Simulation summary

Crystal	Space group	Theory	Result
Cs2AgAsBr6	Fm-3m	r2SCAN+rVV10	volume 32 Å³/atom
Zr₃C₂	Fddd	PBEsol, harmonic	lowest optical phonon at Γ (negative if imaginary) by PBEsol 110 cm⁻¹; highest phonon at Γ without the LO shift by PBEsol 611 cm⁻¹; lowest phonon among the waves that double the cell (negative if imaginary) by PBEsol 65 cm⁻¹; most imaginary phonon (negative, or 0 if there is none) by PBEsol 0 cm⁻¹; top of the phonon spectrum by PBEsol 611 cm⁻¹; mean phonon frequency by PBEsol 335 cm⁻¹
CsLiHfSe₃	Cmcm	r2SCAN meta-GGA	density 5.62 g/cm³; energy above competing phases 6 meV/atom; cohesive energy 4.27 eV/atom
Cs₂HfP₂	Ibam	GW (G₀W₀@r2SCAN)	theoretical band gap 1.8 eV
CsHfIO₆	Imma	r2SCAN+rVV10	net moment 0.0 μB/atom
TmIr₃B₂	P6/mmm	PBEsol, at 300 K with vibrations	volume at 300 K with vibrations by PBEsol 13.17 Å³ per atom
ZnGa₂GeO₆	R3	HSE06 hybrid DFT	theoretical least direct gap 4.22 eV; density 6.45 g/cm³; energy above competing phases 80 meV/atom
Tl₃SCl	C2/m	strained cells' stresses (r2SCAN+rVV10)	longitudinal modulus, as AMSET was given it 32 GPa
LaTa₂O₅N	P4/mmm	r2SCAN, of the electrons alone, at long wavelengths	refractive index 2.410; birefringence 0.115
Sn₂I₃Br	R3̄m	r2SCAN+rVV10	theoretical band gap 1.9 eV
TiRuTe	F4̄3m	r2SCAN meta-GGA	energy of formation -0.7 eV/atom
BaCaCl8	C2/m	DD-RSH-CAM with spin-orbit coupling	theoretical band gap 6.3 eV
Pd₄Cu₃In	Im3̄m	phonons alone in PBEsol, at 300 K	mean free path of electrons at 300 K 47.9 nm
YAlI	P3̄m1	linear response in PBEsol	electron-phonon coupling λ 0.22
K₂HfSe₃	C2/c	r2SCAN+rVV10	net moment 0.0 μB/atom
Ge₂P₂S	Cmc2₁	r2SCAN meta-GGA	energy of formation -0.1 eV/atom